DFT results

wurtzite AlN (space group P63mc), Ge on Al's site next to Ti on Al's site, charge +1, spin 1/2, about Cs symmetry, nucleus: Al with 4 N at 1.88 to 1.91 Å, 3.02 Å from the atom with the most spin | PBEsol on HSE06 geometries (remark: the isotropic part lacks core polarization) | isotropic ²⁷Al hyperfine coupling a 23.6 MHz | axial ²⁷Al hyperfine coupling b (A∥ = a + 2b) 0.80 MHz
In-Zn-O in the amorphous phase (In:Zn at. ratio 1:2), Zn atom (bonded to 4 O; 3.18 Å from the defect) at interstitial H (charge -1; as H on metal; nearest metals Zn at 1.6 Å, Zn at 1.7 Å, Zn at 3.2 Å, Zn at 3.2 Å and Zn at 3.2 Å) | r2SCAN meta-GGA (remark: such values missed their lab check; a learned potential made the glass; usually not the lowest form at this charge) | quadrupole coupling C_Q of ⁶⁷Zn -18.6 MHz | field-gradient asymmetry η 0.78
lone S ad-atom on Ir(100) | RPBE (remark: the same calculation in r2SCAN+rVV10 missed its lab check on barriers) | hopping diffusion barrier in the easiest direction 0.806 eV
Ru impurity at the fcc-Cu Σ13(320)[001] STGB, most stable site, one solute atom per 0.69 nm² | r2SCAN meta-GGA | shortest Ru-Cu distance from the solute 2.66 Å | Bader charge of the Ru solute -0.15 e | Hirshfeld magnetic moment of the Ru solute 0.80 μB | Voronoi volume of the Ru solute 13.6 Å³
reaction Rh(MeCp)(chd)* → Rh(cyclo[C(CH2)CHCHCHCH])(chd)* + H* on Rh(111) precovered with 5.7 NH per nm², 1.57 nm² cell, chd: 1,3-cyclohexadiene | harmonic transition-state theory on optB88-vdW//rev-vdW-DF2 (remark: the same calculation in rev-vdW-DF2 missed its lab check on clean surfaces' barriers; the barrier may be far too high, as the path may not begin at the reactant's lowest pose; may be too fast, as any rise to the separated fragments isn't counted) | log10 of the forward rate constant in s⁻¹ (200 °C) 0.8 | log10 of the forward rate constant in s⁻¹ (300 °C) 2.9 | log10 of the forward rate constant in s⁻¹ (400 °C) 4.4
amorphous SiO2 surface with a free OH density of 1.4 nm⁻², recoil ejection of Si(OH) from the surface, kick along the outward normal to the group Si(OH) as a whole, which has 3 Si-O bonds to the surface and whose Si lies 1.05 Å below the highest atom, 1.45 nm² cell at 0 K, one trajectory after a recoil of 20.29 eV, the departing fragment being the kicked atoms with any ligands that hung on them, less any that have broken away | r²SCAN molecular dynamics (remark: a learned potential made the glass) | greatest force pulling the departing fragment back 8.76 eV/Å | rise of the departing fragment at the greatest force 1.76 Å
initial complex formed by CuI and SiHCl3 en route to Cu(SiCl3) and HI via gas-phase silylation, singlet | r²SCAN-D4//ωB97X-D3(BJ) (remark: not checked against measurements) | enthalpy at 298 K relative to the separated reactants -88.7 kJ/mol
gas-phase TS of MoOCl4 + SiH3OSiOSiH3 → MoO(SiCl(OSiH3)2)Cl3, singlet path; second reactant: a molecular model of a twofold Si, which is a silylene; surface modeled: silica | ωB97X-D3(BJ) | magnitude of the imaginary frequency 126 cm-1 | total Hirshfeld charge on the first reactant's atoms -0.09 e
In-Ga-O in the amorphous phase (In:Ga at. ratio 3:1), Ga atom (bonded to 4 O at 1.78 to 1.93 Å), defect-free, quenched sample 6 | r²SCAN with semicore states (remark: such values missed their lab check; a learned potential made the glass; the sign means little, as η is near 1) | quadrupole coupling C_Q of ⁷¹Ga 22.4 MHz
one Br atom on free-standing pristine graphene | RPBE-D3(0) on r²SCAN+rVV10 geometries (remark: r2SCAN+rVV10 missed the one such barrier measured; bonds of the sheet break open; the atom probably desorbs more easily than it passes; partly strain, at r2SCAN+rVV10's lattice constant) | barrier to pass through the sheet from where it lands 13.82 eV
Si3N4(0001) (β phase) covered by NH2 at 6.0 per nm² and NH at 6.0 per nm², etch step (*N)2(*NH)Si(NH2) + HCl(g) + H2O(g) → (*N)2(*NH)SiCl + H2O(g) + NH3(g) (HCl replacing NH2, with H2O as the proton's relay), 1.50 nm² cell | RPBE//r²SCAN+rVV10 (remark: not checked against measurements) | reaction energy (from the separated reactants to the separated products) -0.49 eV | reaction energy (from the separated reactants to the adsorbed products, before desorption) -0.71 eV | desorption energy of both gaseous products 0.22 eV
surface-fluorinated monoclinic ZrO2(-111) (F coverage: 18.0 atoms/nm²), reaction Zr* + 4 F* + 3 H(Me2amd)(g) → Zr vacancy + ZrF(Me2amd)3(g) + 3 HF(g) (Me2amd = N,N'-dimethylacetamidinate) at a top Zr atom (originally bonded to 6 F; already out on the surface, 6.4 Å from its lattice site), in a rebuilt form of the surface, 1.33 nm² cell | ωB97M-V//r²SCAN+rVV10 (remark: r2SCAN+rVV10 missed its lab check on which materials etch; the surface has many rebuilt forms, and lower ones may exist; the surface is metastable, as it has a lower form) | overall reaction energy per atom removed 3.83 eV
cubic yttrium sesquioxide (space group Ia-3), H interstitial next to a vacant Y site, charge -1, spin 1/2, on the Y site with 6 O at a mean 2.28 Å, about C1 symmetry, nucleus: Y with 6 O at 2.12 to 2.39 Å, 2.39 Å from the atom with the most spin | HSE06 hybrid DFT (remark: this charge is never the stable one; the isotropic part lacks core polarization) | isotropic ⁸⁹Y hyperfine coupling a 5.12 MHz | axial ⁸⁹Y hyperfine coupling b (A∥ = a + 2b) 0.26 MHz
baddeleyite (zirconium(IV) oxide), substitutional Si on the Zr site next to substitutional Al on the Zr site, charge -1, C1 symmetry, atom: the defect's Si, with 4 O as neighbours | r2SCAN meta-GGA | on-site force constant (stiffest axis, with all other atoms held) 45.5 eV/Å² | on-site force constant (middle axis, with all other atoms held) 40.9 eV/Å² | on-site force constant (softest axis, with all other atoms held) 29.0 eV/Å²
bare (0001)-oriented ruthenium surface, C atom (bonded to H, 2 C and Ru, and to Ru of the surface) of intact adsorbed RuCp2, coverage 0.99 per nm² | PBEsol ΔSCF on r²SCAN+rVV10 geometries (remark: not checked against measurements; partly dissociated, with a bond stretched by over 18%) | core-level C 1s binding-energy shift (relative to C bonded to H, 2 C and Ru in gaseous RuCp2, after adding the adsorbate-free surface's work function) -0.61 eV
HfSi2 (space group Cmcm), free-standing 0.47 nm thick (110) film, 8 atomic layers, both faces Si-terminated and cut 0.38 Å above the next Si layer, 300 K, current along [1-10] | PBEsol on rescaled r²SCAN geometries (remark: not checked against measurements) | ballistic conductance per width (Fermi level shifted by -0.2 eV) 2.35 G₀/nm | ballistic conductance per width (Fermi level shifted by -0.1 eV) 2.37 G₀/nm | ballistic conductance per width (Fermi level shifted by +0.1 eV) 2.46 G₀/nm | ballistic conductance per width (Fermi level shifted by +0.2 eV) 2.65 G₀/nm